Simulation summary

HSE06 hybrid DFT gives aluminum on a lattice site next to oxygen at an interstitial site in α-germanium (at the experimental lattice constant, q = -1, point group Cs) a bond length Al-O (at the defect, 64-site cell, one k-point) of 1.693 Å.
r²SCAN+rVV10 predicts that an Al atom (bonded to O and 2 C, and to As of the surface) of intact adsorbed AlMe2(OiPr) on bare GaAs(110) (coverage 0.74 per nm²) has a bond length Al-O of 1.85 Å, a shortest bond length Al-C of 1.97 Å, a longest bond length Al-C of 1.98 Å, a bond length Al-As (to the surface) of 2.60 Å and a height above the adsorbate-free surface's top heavy atom of 1.7 Å.